Simulation summary

r2SCAN+rVV10 predicts that a shorted capacitor of polar (Pca21) Hf0.5Zr0.5O2 (001) between O-ended RuO2(100) electrodes (8 cation planes thick, ordered alloy, rutile RuO2 strained to fit the film, abrupt single-domain model, polarization counted from cubic fluorite, with 1/2 O added for each outermost cation at its top interface, polarized toward the top interface) (remark: not checked against measurements; the reference film became distorted at an interface; includes any change in the interface's reconstruction) has an excess-oxygen formation energy at the initially stoichiometric interface (uncorrected, chemical potential set by O2 at 0 K) of -0.53 eV per O added.